DFT results

Calculations on the (101) surface of LaSc5Zn4 (space group P4/mmm) (6.5 Å film) with r²SCAN+SOC yield a computed band gap of 0.00 eV. With HSE12s, we obtain for a (10-11) thin film of HfB2 (hafnium boride) (about 15 Å thick, with Zr for the outermost Hf) a computed band gap of 0.00 eV. With LDA, we obtain for IrSbAs(001) (space group No. 14) (8.8 Å film) a computed band gap of 0.00 eV. Experimentally, bulk IrSbAs (phase not stated) has a band gap of 0.4 eV (ceramic, approximate thermal gap, sintered sample, data up to 800 K, resistivity versus temperature). Calculations on ZnHg2BiI3 (zinc mercury bismuth iodide) (space group No. 6) with vdW-DF3-opt1 yield a computed band gap of 0.00 eV. With HSE06, we obtain for SnCu4SiTe6 (space group No. 8) a computed band gap of 0.00 eV. Calculations on MgIn2S2Te2 (space group C2) with HSE06 yield a computed band gap of 1.94 eV. With HSE06, we obtain for BaTeSe2(001) (space group No. 15) (7.2 Å film) a computed band gap of 1.22 eV. Calculations on intermetallic LiCu2Ag2Zn4 (space group No. 71) with r²SCAN+SOC yield a computed band gap of 0.00 eV.